{"formula": "lone Ir adatom on stepped Pd(111) at the B step (triangular microfacet)", "xc": "transition-state theory on RPBE with PBEsol's prefactor", "remark": "the same calculation in r2SCAN+rVV10 missed its lab check on barriers; the adatom is metastable, as it's lower once it enters or rearranges the surface; the slab's magnetism may be an artefact", "rate per path of descending the step by a hop (25 °C) [s⁻¹]": 250, "rate per path of descending the step by a hop (100 °C) [s⁻¹]": 24000, "rate per path of descending the step by a hop (250 °C) [s⁻¹]": 4.5e+06, "rate per path of descending the step by a hop (400 °C) [s⁻¹]": 8.1e+07}
{"formula": "low-density amorphous form of SiO2", "case": "reaction Si-O + H2 → Si-H + H-O of one molecule with one Si-O bond, one bond chosen for product stability, 1.64 Å long, coordination 4 O at the attacked Si and 2 Si at the leaving O, angle at that O 134°", "xc": "r2SCAN+rVV10", "remark": "this method missed its lab check on reaction energies; the glass is a bond-switching model", "reaction energy (from the free gas and the empty glass, negative if favourable) [eV]": 0.42}